Simulation summary

r2SCAN+rVV10 shifted to the HSE06 gap gives C17H18O (space group P-1) a direct optical absorption onset E_onset at 1 μm⁻¹ of 4.61 eV, a calculated absorption onset relative to the band gap of 0.05 eV, a direct optical absorption onset E_onset at 10 μm⁻¹ of 4.61 eV, an absorption coefficient at 589 nm from direct transitions of 0.00 per μm and an ideal solar cell efficiency for a 0.5 μm thick absorber with direct absorption only of 0.0 %.
r2SCAN+U shifted to the HSE06 gap predicts that Na3NiO3 (space group P-1) has a direct optical absorption onset E_onset at 1 μm⁻¹ of 3.29 eV, a calculated absorption onset relative to the band gap of 0.12 eV, a direct optical absorption onset E_onset at 10 μm⁻¹ of 3.58 eV, an absorption coefficient at 589 nm from direct transitions of 0.00 per μm and an ideal solar cell efficiency for a 0.5 μm thick absorber with direct absorption only of 2.4 %.